First-principles data

Ba3ZnTa2O9 [P-3m1]
functional: r2SCAN
enthalpy of formation: -3.14 eV atom⁻¹

SnSiO₃ [Cm, #8]
functional: SevenNet-l3i5 (machine-learned potential)
mean atomic volume: 13.7 Å^3/atom

Ba2SrTi3O9 [Cmmm]
functional: PBEsol
remark: doubtful: it includes the strain energy of another functional's geometry
enthalpy of formation: -3.26 eV atom⁻¹

matlockite PbFCl, -3% biaxial strain in the (100) plane
functional: r2SCAN
elastic strain energy: 9.287 meV/atom
direction-averaged in-plane stress σip (positive for tension): -2.529 GPa